Computed values

Cl interstitial in low-density amorphous InGaZnO4 (5.53 g/cm³), averaged over sites by HSE06 (relaxed in HSE06) + transition-state theory with r2SCAN prefactors (remark: a learned potential made the glass; not checked against measurements; a lower hop is often missed; one hop doesn't show how mobile it is) → log10 of the lowest-barrier hop's rate per second (charge -1, Cl moves to another place, at 100 °C) -0.2, log10 of the lowest-barrier hop's rate per second (charge -1, Cl moves to another place, at 250 °C) 3.7, log10 of the lowest-barrier hop's rate per second (charge -1, Cl moves to another place, at 400 °C) 5.8
interstitial H in amorphous In2O3, mean over sites by HISS + transition-state theory with r2SCAN prefactors (remark: a learned potential made the glass; not checked against measurements; in r2SCAN it would probably ionise first at some sites; a larger cell would probably lower r2SCAN's barrier at some sites) → log10 of the lowest-barrier hop's rate per second (charge -1, H moves among the metals, at 100 °C) 2.8, log10 of the lowest-barrier hop's rate per second (charge -1, H moves among the metals, at 250 °C) 5.7, log10 of the lowest-barrier hop's rate per second (charge -1, H moves among the metals, at 400 °C) 7.4
interstitial Cl in amorphous In-Ga-O with an In/Ga atomic ratio of 1/1, averaged over sites by HISS + transition-state theory with r2SCAN prefactors (remark: a learned potential made the glass; not checked against measurements; a lower hop is often missed; one hop doesn't show how mobile it is) → log10 of the lowest-barrier hop's rate per second (charge -1, Cl moves to another place, at 100 °C) -7.6, log10 of the lowest-barrier hop's rate per second (charge -1, Cl moves to another place, at 250 °C) -1.7, log10 of the lowest-barrier hop's rate per second (charge -1, Cl moves to another place, at 400 °C) 1.6
interstitial molecular N2 in amorphous In-Ga-Zn-O with In:Ga:Zn of 3:2:1, mean of void-adjacent sites by HSE06 (relaxed in HSE06) + transition-state theory with r2SCAN prefactors (remark: a learned potential made the glass; not checked against measurements; a lower hop is often missed; one hop doesn't show how mobile it is) → log10 of the lowest-barrier hop's rate per second (charge 0, N2 moves to another place, at 100 °C) -9.6, log10 of the lowest-barrier hop's rate per second (charge 0, N2 moves to another place, at 250 °C) -3.4, log10 of the lowest-barrier hop's rate per second (charge 0, N2 moves to another place, at 400 °C) 0.1